monoclinic Sb₂S₅ in C2/m, monoclinic
functional: PW91
calculated band gap: 0.00 eV

monoclinic Cs₂LiGaH₄F₂ in C2/m, monoclinic
functional: HSE06@PBE
calculated band gap: 3.55 eV

orthorhombic LaInO₃
functional: HSE06@PBE
calculated band gap: 4.04 eV

trigonal SnMoSe₄ in P3̄m1, trigonal
functional: TPSS
calculated band gap: 0.00 eV

InGaSSe in P3m1, +1.2% biaxial strain in the (0001) plane
functional: PBE0@PBE
calculated band gap: 1.64 eV

cubic BaSeO₄ in F4̄3m, cubic, at a pressure of 5 GPa
functional: WC
calculated band gap: 3.43 eV

BaNi2Sb2O8 in R3
functional: DFT-PBEsol
calculated band gap: 0.22 eV

ordered GeTe₀.₅Se₀.₅, two-dimensional structure
functional: DFT (LDA)
calculated band gap: 0.83 eV

rhombohedral Zn₂Sn₂C₃ in R3m, rhombohedral, constrained to the Zn₂Ge₂C₃ lattice
functional: DFT-PBEsol
calculated band gap: 0.00 eV

Nb in Im-3m, +0.75% biaxial strain in the (001) plane
functional: WC
calculated band gap: 0.00 eV
experiment: unstrained Nb (Im-3m): band gap 0 eV (a metal, no gap)

NiAs-type TiS, uniaxial strain ∥ [0001]: +0.8%
functional: DFT (LDA)
calculated band gap: 0.00 eV

B20 CoSi, biaxial ε∥ = +1.6%, (111) plane
functional: B3LYP
remark: doubtful: the step to a band edge, which was taken from another method's bands, may not hold here
calculated band gap: 0.58 eV